{"compound": "ordered ZnTe0.75Se0.25", "space_group": "P-43m, no. 215", "method": "Stillinger-Weber (force field)", "lowest ω_opt(Γ) (< 0 if imaginary) [cm-1]": 89.08}
{"compound": "A7 Sb", "system": "at 0.5 GPa", "method": "PBEsol", "lowest ω_opt(Γ) (< 0 if imaginary) [cm-1]": 89.79}
{"compound": "CuBS2", "space_group": "R3m, no. 160", "method": "PET-OMat-S (machine-learned potential)", "lowest ω_opt(Γ) (< 0 if imaginary) [cm-1]": 115.3}
{"compound": "ScAlO3", "space_group": "P4/mbm", "method": "PBE", "lowest ω_opt(Γ) (< 0 if imaginary) [cm-1]": -204.0}
{"compound": "HfS2", "system": "sheet", "method": "PBEsol", "lowest ω_opt(Γ) (< 0 if imaginary) [cm-1]": 150.7}
{"compound": "BaLiAs", "space_group": "P-6m2, no. 187", "system": "+1.2% biaxial strain in the (0001) plane", "method": "PBEsol", "lowest ω_opt(Γ) (< 0 if imaginary) [cm-1]": 74.80}
{"compound": "HgCd2S3", "space_group": "P3m1, no. 156", "system": "+2% biaxial strain in the (0001) plane, other dimensions held", "method": "Stillinger-Weber (force field)", "lowest ω_opt(Γ) (< 0 if imaginary) [cm-1]": 59.80}
{"compound": "SnHfO4", "space_group": "P2_1/c, no. 14", "system": "+3% uniaxial strain along [001], other dimensions held", "method": "PBEsol", "lowest ω_opt(Γ) (< 0 if imaginary) [cm-1]": 90.59, "mean electronic dielectric constant ε∞": 4.680, "zero-frequency electronic refractive index (directional average)": 2.163}
{"compound": "ScLiO2", "space_group": "P3m1, no. 156", "system": "on the lattice of LiAlO2", "method": "PBE", "lowest ω_opt(Γ) (< 0 if imaginary) [cm-1]": 16.81, "mean electronic dielectric constant ε∞": 3.819, "zero-frequency electronic refractive index (directional average)": 1.954, "birefringence Δn (ne − no)": -0.003}
{"compound": "MoSnS4", "space_group": "P-6m2, no. 187", "system": "+3% uniaxial strain along [0001]", "method": "PET-OMat-S+D3(BJ) (machine-learned potential)", "lowest ω_opt(Γ) (< 0 if imaginary) [cm-1]": 24.38}
{"compound": "SnZn2SiO6", "space_group": "P2_1/c, no. 14", "method": "SevenNet-0 (machine-learned potential)", "lowest ω_opt(Γ) (< 0 if imaginary) [cm-1]": 28.21}
{"compound": "ZnGeN2", "space_group": "P3m1, no. 156", "system": "on the lattice of ZnSiN2", "method": "PBE+D3", "lowest ω_opt(Γ) (< 0 if imaginary) [cm-1]": 96.91}